First-principles data

- (11-1)-oriented LaBiO4 surface [P2/c, no. 13]: r²SCAN+rVV10 (remark: about 0.3 eV less on a face of like energy) ionization potential (semilocal DFT) 7.12 eV, electron affinity E_ea calculated with a semilocal XC functional 5.51 eV